According to DFT (PBEsol), RbGaTe2 in I-42d has a volumetric mass density of 4.66 g/cc and an E_hull (compound itself excluded from the hull) of 40 meV atom⁻¹.
According to r2SCAN meta-GGA, Cu4As7TeO24 in #25 has a volumetric mass density of 6.10 g/cc, an E_hull (compound itself excluded from the hull) of 113 meV atom⁻¹, a cohesive energy (E_coh) of 3.97 eV/atom and a total density of states (TDOS) at E_F of 0.15 per eV per atom.